Simulation summary

Heusler FeCo2Ge by r²SCAN+SOC → highest spin magnetic moment among all atomic sites 3.106 μ_B, maximum absolute m_orb over all atomic sites 0.041 μ_B
Sr2Pd (I4/mmm), Li(Pd), 1 in 9 by DFT-PBEsol → substitution energy E_sub 1.30 eV
InTaO3(100) slab (C2/m), 9.5 Å film by HISS → calculated energy gap 1.59 eV
Ru2ZnO6(001) slab (P4_2/mnm), 9.1 Å film by DFT-HSE06 (remark: doubtful: it includes the strain energy of another functional's geometry) → surface formation energy 0.29 J m⁻²
ordered Hf0.75Zr0.25S1.75Se0.25 (P3m1), Te(S) (site 1 of 7), 1 in 28 by r²SCAN+D3(BJ) → substitution energy E_sub 1.42 eV
BaZn3Ga4 (P4/mmm), Ge(Ga), 1 in 16 by DFT (LDA) (remark: doubtful: it includes the strain energy of another functional's geometry) → substitution energy E_sub 0.00 eV
La8Au6LiCu (Fmm2) by WC (remark: doubtful: it includes the strain energy of another functional's geometry) → formation energy -0.55 eV/atom
Co3Ni(111) slab (Pm-3m), 10.0 Å film by DFT-HSE06 → calculated energy gap 0.00 eV